Computed values

GGA-PBE gives the neutral Va_Sc defect (site 3 of 3) in Sc3InAlN5 [R3m] (30-atom simulation cell) (remark: doubtful: the moment doesn't fit the electron count, so bands are partly filled on this k-mesh) a net spin moment of the cell of 0.677 μB and a largest spin moment on one atom of 0.053 μB.
GGA-PBE predicts that the neutral Hf_Mo defect in HfZrMo4 [F-43m] (24-atom simulation cell) has a mean outward shift of the defect site's first shell of neighbours of 0.049 Å and a largest shift of a host atom of 0.054 Å.